DFT results

tetragonal RbCsTe in P4/nmm | DFT-HSE06 | theoretical band gap 2.60 eV
rhombohedral WNb3O6 in R3 | HSE12 | theoretical band gap 0.00 eV
tetragonal AlCuNi2 in I4/mmm, -1% biaxial strain in the (001) plane | DFT-PBEsol (remark: without LO-TO splitting) | highest zone-center phonon frequency 337 cm-1
rhombohedral SnGe4SSe4 in R3m | SevenNet-l3i5 (machine-learned potential) | elastic constant C44 17.42 GPa | Poisson's ratio (Hill average) 0.306 | longitudinal speed of sound in a polycrystal 3.197 km/s | transverse speed of sound in a polycrystal 1.691 km/s | elastic Debye temperature 193.7 K
rhombohedral AlGa4BN6 in R3, -1% uniaxial strain along [0001] | PBEsol+D3(BJ) | theoretical smallest direct gap 2.804 eV
hexagonal HfScN2 in P6_3/mmc | DFT-r2SCAN | lattice constant a 3.174 Å | lattice constant c 10.60 Å | density 9.027 g/cm³ | mean distance to the nearest neighbour 2.242 Å
cubic BiRuV in F-43m | PET-MAD-S 1.6 (machine-learned potential) (remark: without LO-TO splitting) | highest zone-center phonon frequency 219 cm-1
tetragonal CdLiPTe4 in I-4 | optB88-vdW (remark: without LO-TO splitting) | highest zone-center phonon frequency 326 cm-1
monoclinic Si7C in Cm | DFT-r2SCAN (remark: without LO-TO splitting) | highest zone-center phonon frequency 643 cm-1
cubic Cu3V in Pm-3m | DFT-HSE06 | volume 13.3 Å³/atom
K2LiScI2Br4 in I4/m | r²SCAN+rVV10 | volume 31.2 Å³/atom
tetragonal CuAgBaAs2 in I-4m2 | PET-OMAD-S (machine-learned potential) | formation energy -0.47 eV/atom
monoclinic AgBO2 in Cc | DFT-PBEsol | mean electron effective mass 0.91 m_e
MnCu4In in F-43m, +3% uniaxial strain along [110] | PET-OMat-S (machine-learned potential) (remark: without LO-TO splitting) | highest zone-center phonon frequency 314 cm-1
orthorhombic MgSn3O4 in Amm2, +1.5% shear strain between [010] and [100] | DD-RSH-CAM | theoretical band gap 1.79 eV
orthorhombic AlBNP in Pmm2, +2.4% uniaxial strain along [001], other dimensions held | HISS | theoretical band gap 0.00 eV